DFT results

With B3LYP, we obtain for Ir2WO6 [P2/c, no. 13] a theoretical band gap of 1.2 eV.
With HSE06, we obtain for RaSiF6 [F-43m] a theoretical band gap of 9.6 eV.
With r2SCAN, we obtain for Ba2Y2S5 [C2/m] a theoretical band gap of 1.9 eV.
With HSE06, we obtain for Cu2GeSb2S6 [C2, no. 5] a theoretical band gap of 1.0 eV.
Calculations on Mo3O5 [P21/c, no. 14] with r2SCAN+U yield a theoretical band gap of 0.5 eV.
With HSE06, we obtain for NiFe2O4 [Ima2, no. 46] a theoretical band gap of 2.8 eV.
Calculations on BiAlO3 [P212121, no. 19] with G0W0 with spin-orbit coupling yield a theoretical band gap of 4.9 eV.
With PBEsol, we obtain for Ac2CoN2 [I4/mmm, no. 139] a theoretical band gap of 0.0 eV.
Calculations on ReOCl4 [I4, no. 79] with HSE06 yield a theoretical band gap of 2.0 eV.
Calculations on CoVWN4 [P3m1, no. 156] with r2SCAN yield a theoretical band gap of 0.0 eV.
Calculations on BaCa2MnPHF4 [P4/nmm, no. 129] with HSE06 yield a theoretical band gap of 1.6 eV.
With DD-RSH-CAM with spin-orbit coupling, we obtain for YAl(BO3)2 [P63/m, no. 176] a theoretical band gap of 9.4 eV.
Calculations on L12 Pd3Sn [Pm-3m, no. 221] with r2SCAN yield a theoretical band gap of 0.0 eV.
Calculations on CaMnO2 [I-42d, no. 122] with HSE06 yield a theoretical band gap of 2.8 eV.
With r2SCAN+rVV10, we obtain for Ga3P4 [P1, no. 1] a theoretical band gap of 0.7 eV.
Calculations on Ba2Cu2Se3 [Pbam, no. 55] with HSE06 yield a theoretical band gap of 1.7 eV.
With HSE06+D3, we obtain for NbSeO4 [P1] a theoretical band gap of 1.2 eV.
With r2SCAN, we obtain for Zr2Nb5WFe11 [P-6m2, no. 187] a theoretical band gap of 0.0 eV.
Calculations on SrCoN [Pbcm, no. 57] with PBEsol yield a theoretical band gap of 0.0 eV.
With HSE06, we obtain for NaTi2Ge2NOF18 [P1, no. 1] a theoretical band gap of 5.0 eV.
Calculations on Mg2WH8 [I-42m, no. 121] with r2SCANh yield a theoretical band gap of 3.2 eV.
Calculations on VCrB2 [Amm2] with r2SCAN yield a theoretical band gap of 0.0 eV.
With r2SCAN, we obtain for PrZn3WN5 [P1, no. 1] (remark: 4f levels left out) a theoretical band gap of 2.2 eV.
With r2SCAN, we obtain for Rb2RuO4 [P21/c, no. 14] a theoretical band gap of 1.4 eV.